DFT results

At the r2SCAN level, Y2MoO6 (I41/acd) shows a mean on-site interatomic force constant (IFC) for Y of 221 N/m, a mean on-site interatomic force constant (IFC) for Mo of 844 N/m and a mean on-site interatomic force constant (IFC) for O of 225 N/m.
At the r2SCAN level, Cs2HgPb intermetallic (Cmcm, no. 63) shows a mean on-site interatomic force constant (IFC) for Cs of 15 N/m, a mean on-site interatomic force constant (IFC) for Hg of 51 N/m and a mean on-site interatomic force constant (IFC) for Pb of 57 N/m.
According to r2SCAN+rVV10, Al3AsTe3 (Cm, no. 8) has a mean on-site interatomic force constant (IFC) for Al of 140 N/m, a mean on-site interatomic force constant (IFC) for As of 158 N/m and a mean on-site interatomic force constant (IFC) for Te of 114 N/m.
According to r2SCAN+rVV10, Ga2SbP (P-4m2, no. 115) has a mean on-site interatomic force constant (IFC) for Ga of 146 N/m, a mean on-site interatomic force constant (IFC) for Sb of 182 N/m and a mean on-site interatomic force constant (IFC) for P of 165 N/m.
At the r2SCAN level, AlSiCN (P3m1, no. 156) shows a mean on-site interatomic force constant (IFC) for Al of 324 N/m, a mean on-site interatomic force constant (IFC) for Si of 443 N/m, a mean on-site interatomic force constant (IFC) for C of 395 N/m and a mean on-site interatomic force constant (IFC) for N of 359 N/m.
According to r2SCAN+U, strontium iron fluoride (SrFeF5) (C2/c, no. 15) has a mean on-site interatomic force constant (IFC) for Sr of 134 N/m, a mean on-site interatomic force constant (IFC) for Fe of 342 N/m and a mean on-site interatomic force constant (IFC) for F of 107 N/m.
At the r2SCAN+rVV10 level, terbium manganese iodide (Tb7MnI12) (R-3, no. 148) shows a mean on-site interatomic force constant (IFC) for Tb of 107 N/m, a mean on-site interatomic force constant (IFC) for Mn of 138 N/m and a mean on-site interatomic force constant (IFC) for I of 54 N/m.
According to r2SCAN, layered perovskite Sr2IrO4 has a mean on-site interatomic force constant (IFC) for Sr of 111 N/m, a mean on-site interatomic force constant (IFC) for Ir of 548 N/m and a mean on-site interatomic force constant (IFC) for O of 159 N/m.
At the r2SCAN level, Sr2Pt(OH)8 (P21/c) shows a mean on-site interatomic force constant (IFC) for Sr of 116 N/m, a mean on-site interatomic force constant (IFC) for Pt of 757 N/m, a mean on-site interatomic force constant (IFC) for O of 372 N/m and a mean on-site interatomic force constant (IFC) for H of 260 N/m.
According to r2SCAN+rVV10, yttrium telluride (YTe3) (Cmcm, no. 63) has a mean on-site interatomic force constant (IFC) for Y of 84 N/m and a mean on-site interatomic force constant (IFC) for Te of 81 N/m.
According to r2SCAN, MnPF (P-1, no. 2) has a mean on-site interatomic force constant (IFC) for Mn of 124 N/m, a mean on-site interatomic force constant (IFC) for P of 145 N/m and a mean on-site interatomic force constant (IFC) for F of 81 N/m.
At the r2SCAN level, Ba2GeO4 (Pnma) shows a mean on-site interatomic force constant (IFC) for Ba of 98 N/m, a mean on-site interatomic force constant (IFC) for Ge of 558 N/m and a mean on-site interatomic force constant (IFC) for O of 183 N/m.